Computed values

crystal & symmetry & theory & remark & energy of mixing from NbV5 and TaV5 in the Cmmm structure [meV/atom] \\
\hline
TaNbV10 & C2/m & WC & doubtful: it includes the strain energy of another functional's geometry & 0.555 \\